Computed values

r2SCAN + T-matrix predicts that a magnesium interstitial defect in α-GaN (charge +2) (remark: not checked against measurements; the defect's scattering is probably a little low; a weak resonance can come from the cell's size) has a resonance frequency for phonon scattering of 7.7 THz. r2SCAN+rVV10 gives the reaction O-H* + SiH3(NSi2H6) → O-SiH3* + disilazane on methyl-functionalized amorphous SiO2 (model of SiOCH) with 2.8 Si-CH3/nm² and 1.4 OH/nm² (1.45 nm² cell) (remark: this method missed its lab check on barriers; one patch of a glass that a learned potential made; the slab may have a lower form) an activation barrier from the adsorbed state of 0.98 eV and a transition-state energy relative to the separated reactants of 0.45 eV. optB88-vdW//rev-vdW-DF2 predicts that the reaction Al(C2H5)3Cl* → Al(C2H5)2Cl* + C2H5* on Al/Co-terminated CoAl(110) (remark: this method puts whole depositions too far uphill) has a ΔEr (each adsorbed species calculated separately) of -0.73 eV. PBEsol ΔSCF on r2SCAN+rVV10 geometries predicts that a Cl atom (bonded to Si of the surface) of reacted SiCl4 (split into Cl3Si (on N and Si) and Cl (on Si)) on bare β-Si3N4(0001) (coverage 0.67 per nm²) (remark: not checked against measurements; the surface is metastable, as it has a lower form; other products may be lower) has a Cl 2p3/2 BE shift (reference: Cl attached to Si in SiCl4 vapor) of -1.70 eV. r2SCAN ΔSCF on r2SCAN+rVV10 geometries gives an N atom (in C12H30HfN3; bonded to 2 C and Hf) of the adsorbed product of the step O-H* + Hf(NEt2)4 → O-Hf(NEt2)3* + HNEt2 on (-111)-oriented monoclinic HfO2 after surface hydroxylation (2.3 × 10¹⁴ terminal and 2.3 × 10¹⁴ bridging OH groups/cm²) (coverage 0.76 per nm²) (remark: its lab check passed, but had no case like this; the product may have lower forms) a binding energy Eb of the nitrogen 1s level with respect to the vacuum level of the surface without adsorbates (calibrated to one measured line) of 402.39 eV. r2SCAN on r2SCAN+rVV10 geometries gives the reaction Si-O + HF → Si-F + H-O of one molecule with one Si-O bond in non-crystalline SiOCN with 11 atom % H (represented by Si40O40N18C10H14) (at one 1.65 Å bond picked for a low transition state, with the attacked Si bonded to 1 O, 2 N and 1 C, and the leaving O to 2 Si at an angle of 121° to the bond) (remark: not checked against measurements; the glass is a bond-switching model) an initial-state energy (molecule next to the bond) referenced to the free gas and the bare glass of -0.49 eV. HISS gives H_i in low-density a-InGaZnO4 (ρ = 5.53 g/cm³) (168-atom sample no. 2, Fermi level at the conduction band minimum, against ½H2) (remark: a learned potential made the glass; not checked against measurements) a formation energy of the energetically most favourable site, charge +1 of -0.65 eV and a ΔEf(q = -1) at the lowest-energy site, with q = -1 limited to the hydride of 0.41 eV. r2SCAN ΔSCF on HSE06 geometries gives a Ga atom (bonded to 4 As at 2.45 Å; 9.2 Å into the GaAs from the interface) in a stack of pseudomorphic In0.5Ga0.5P on GaAs(001) (remark: atoms' shifts narrowly missed their lab check; one small model of the interface; the alloy is an ordered stand-in) a ΔEB(Ga 2p) referenced to the average line position inside the GaAs of 0.00 eV. r2SCAN ΔSCF on r2SCAN+rVV10 geometries gives an O atom (in ClMoO2; bonded to Mo, and to Rh of the surface; one of 2 alike) of the adsorbed product of the step MoO2Cl2 → MoO2Cl* + Cl* on bare Rh(111) slab (coverage 1.01 per nm²) (remark: its lab check passed, but had no case like this; the product may have lower forms) a BE(O 1s) relative to the Fermi edge with single-line experimental calibration of 529.90 eV. RPBE//r2SCAN+rVV10 gives the reaction F(g) → F(surface) on F adsorbed on clean Ge(100)-p(2×2) with tilted dimers, 12.5 atoms/nm² (1.28 nm² cell) (remark: r2SCAN+rVV10 missed its lab check on metals; a rebuilt layer, which a real surface needn't reach) a mean reaction energy between zero coverage and this coverage of -4.03 eV. r2SCAN+rVV10 gives a freestanding (010)-oriented ZrO2 thin film 4 cation layers thick, cut from the ferroelectric orthorhombic Pca2_1 phase (polar axis c, with 2 × (O replaced by 2 F) on each face per 27 Å² cell) (remark: not checked against measurements) an E(parent bulk) − E(monoclinic P21/c bulk) of 34.8 meV per cation. r2SCAN+rVV10 on r2SCAN geometries gives (100) cleavage with H occupying interstitial sites on the fracture plane in cubic Mo (No. 229) (10.07 H per nm² or 1 per primitive cell of the plane, neutral cell, cut between atomic planes 1.58 Å apart) (remark: not checked against measurements; r2SCAN probably overstates the clean faces' magnetism) a change in work of separation per H solute atom vs. the undoped crystal, without surface relaxation of -0.84 eV, a rigid-block cohesive strength estimated at the separation of maximum traction in r2SCAN of 36.7 GPa and an estimated change in peak cohesive stress (σ_max − σ_max,pure)/σ_max,pure at the r2SCAN peak-traction opening of -17.7 %. r2SCAN+rVV10 gives (Ca, Ti)-codoped w-AlN with Ca on 4.17% and Ti on 4.17% of cation sites (stress-free, one quasi-random Al44Ca2Ti2N48 cell, lowest unconstrained path found for polarization reversal in 48 formula units) (remark: not checked against measurements) a ΔEsw (switching barrier) of 80.8 meV per formula unit. PBE0-D3(BJ)//ωB97X-D3(BJ) predicts that the gas-phase dissociative ionization e⁻ + IrOBr → IrBr⁺ + O + 2 e⁻ (remark: not checked against measurements) has a reaction threshold energy from thermochemistry at 0 K of 13.77 eV. optB88-vdW on rev-vdW-DF2 geometries predicts that an ordered monolayer of the thiol C18H38S (R-SH → RS* + H*, R = octadecyl, H* on a surface anion) on bare (001) surface of the monoclinic polymorph of WO3 (3.69 molecules per nm², 2 per cell) (remark: this kind of calculation missed its lab check; such changes were mostly too negative; protons moved, so the layer isn't quite the equation's product) has a WF shift vs. uncoated substrate (flat-band vacuum-level step) of -1.84 eV. rev-vdW-DF2 gives CH2C(N)CH2O* on Cu(111) an intra-adsorbate C–O bond length of 1.43 Å.